{"formula": "ScZrRuIr", "sg": "F-43m", "case": "Sc-site W, 1 in 8", "xc": "mBEEF", "D(E) averaged from about 0.4 eV below to about 0.4 eV above EF [states/eV per atom]": 0.623}
{"formula": "ScHf3Te8", "sg": "C2/m", "case": "neutral Sc self-interstitial, 24-atom cell", "xc": "HSE06+D3(BJ)", "D(E) averaged from about 0.4 eV below to about 0.4 eV above EF [states/eV per atom]": 0.189}
{"formula": "Fe2Pt5Ni7", "sg": "P4/mmm", "case": "Ni-site Zn (site 3 of 4), 14.3% Zn", "xc": "AM05", "D(E) averaged from about 0.4 eV below to about 0.4 eV above EF [states/eV per atom]": 1.178, "spin polarization near the Fermi level [%]": -37.53, "total magnetization of the cell [μ_B]": 10.36, "maximum atom-resolved spin moment [μ_B]": 2.733}
{"formula": "Zr6AuGa", "sg": "Pm-3", "case": "Ga-site Si, 1 in 4", "xc": "r2SCAN+SOC", "D(E) averaged from about 0.4 eV below to about 0.4 eV above EF [states/eV per atom]": 0.842}
{"formula": "HfZr4Co5", "sg": "P4/mmm", "case": "Zr-site Na (site 1 of 2), 1 in 16", "xc": "PBEsol", "D(E) averaged from about 0.4 eV below to about 0.4 eV above EF [states/eV per atom]": 0.942, "spin polarization near the Fermi level [%]": -0.88}
{"formula": "PtSSe", "sg": "P3m1", "case": "S-site P (site 3 of 4), 25% P", "xc": "LDA", "D(E) averaged from about 0.4 eV below to about 0.4 eV above EF [states/eV per atom]": 0.239}
{"formula": "Ti2NbB4", "sg": "Immm", "case": "Nb-site Sn, 1 in 5", "xc": "r2SCAN", "D(E) averaged from about 0.4 eV below to about 0.4 eV above EF [states/eV per atom]": 0.273}
{"formula": "TaNbSn", "sg": "I4mm", "case": "neutral Nb antisite on the Ta site, 27-atom cell", "xc": "AM05", "D(E) averaged from about 0.4 eV below to about 0.4 eV above EF [states/eV per atom]": 0.545}
{"formula": "Hf4FeCu3", "sg": "Pmmm", "case": "Cu-site Cd (next to 4 Cu, 2 Fe and 8 Hf), 1 in 12", "xc": "rev-vdW-DF2", "remark": "doubtful: the cells may differ in a second way, such as a distortion that only some of them made, so their differences needn't come from the stated change", "D(E) averaged from about 0.4 eV below to about 0.4 eV above EF [states/eV per atom]": 0.778}
{"formula": "δ-Pd2Al3", "case": "Pd-site Be, 1 in 18", "xc": "r2SCAN", "D(E) averaged from about 0.4 eV below to about 0.4 eV above EF [states/eV per atom]": 0.217}
{"formula": "Ta3Nb2Mo2P7", "sg": "P3m1", "case": "neutral Mo vacancy (site 1 of 2), 42-atom cell", "xc": "r2SCAN+SOC", "D(E) averaged from about 0.4 eV below to about 0.4 eV above EF [states/eV per atom]": 0.325}
{"formula": "Mg3Y3PtPd2", "sg": "P31m", "case": "Mg-site Sn, 1 in 9", "xc": "vdW-DF-C09", "D(E) averaged from about 0.4 eV below to about 0.4 eV above EF [states/eV per atom]": 0.686}
{"formula": "Pd2AgCu5", "sg": "I4/mmm", "case": "neutral Ag-on-Cu antisite (next to 2 Ag, 6 Cu and 4 Pd), 32-atom cell", "xc": "r2SCAN+D3(BJ)-ATM", "D(E) averaged from about 0.4 eV below to about 0.4 eV above EF [states/eV per atom]": 0.308}
{"formula": "Mg2VIn3S8", "sg": "R-3m", "case": "neutral Mg self-interstitial, 28-atom cell", "xc": "WC", "D(E) averaged from about 0.4 eV below to about 0.4 eV above EF [states/eV per atom]": 0.211, "spin polarization near the Fermi level [%]": 76.56, "total magnetization of the cell [μ_B]": 5.581, "maximum atom-resolved spin moment [μ_B]": 2.393}
{"formula": "Ta2Nb2Ru", "sg": "I4/mmm", "case": "Ta-site Hf, 1 in 10", "xc": "r2SCAN", "D(E) averaged from about 0.4 eV below to about 0.4 eV above EF [states/eV per atom]": 0.636}
{"formula": "L12 Ni3In", "case": "Ni-site Mn, 8.33% Mn", "xc": "PBEsol", "D(E) averaged from about 0.4 eV below to about 0.4 eV above EF [states/eV per atom]": 1.034, "spin polarization near the Fermi level [%]": -11.89, "total magnetization of the cell [μ_B]": 5.436, "maximum atom-resolved spin moment [μ_B]": 3.388}